DFT results

* RbLaTiO4 (I4mm), P substituting for O (5-fold site), 1 in 20: MACE-MPA-0+D3(BJ) (machine-learned potential) substitution energy E_sub 6.00 eV
* S5SeSn3 (P3m1, No. 156), point defect As_S (site 1 of 5), substitution level 1/20: PET-OMat-S+D3(BJ) (machine-learned potential) substitution energy E_sub 1.75 eV